Calculated properties

When a Si dangling bond (backed by three Si, a centre of the Pb family) with N in place of the Si near the interface of Si2N2O layer on Si(001) (0.9 Å on the silicon side of interface no. 1) is calculated with TASK (remark: one site in one model; one charge is only metastable; a nearby site is lower; a lower state of another sort isn't counted; the same calculation in HSE06 missed its lab check), the +1/0 trap level above the silicon valence band edge is -0.52 eV.

We ran HSE06 on an O vacancy near the interface of Si4O5N2 on Si(001) (4.8 Å into the amorphous Si4O5N2 from interface 2, at a site bonded to 2 Si) (remark: one site in one model; one charge is only metastable; its rebonding leaves an atom further out short of a bond; not converged with the cell's size; this method missed its lab check) and found that its +2/0 trap level above the silicon valence band edge is -0.25 eV, its depth of the (+2/0) transition level below the Si conduction band edge is 1.38 eV, its Fermi level above the amorphous Si4O5N2 VBM at which charge states +2 and 0 have equal formation energy is 2.11 eV and its EC − Et (+2/0, a-Si4O5N2) is 3.90 eV.